| crystal | system | theory | remark | ⁹¹Zr quadrupole coupling constant C<sub>Q</sub> [MHz] | η |
|---|---|---|---|---|---|
| m-zirconium(IV) oxide | complex of a missing oxygen atom and a carbon substitutional on oxygen, charge -1, spin 1/2, on the O site with 4 Zr at a mean 2.21 Å and the O site with 3 Zr at a mean 2.09 Å, about C1 symmetry, nucleus: Zr with 7 O at 2.06 to 2.28 Å, 3.39 Å from the atom with the most spin | HSE06 hybrid DFT | not checked against measurements | -24.7 | 0.17 |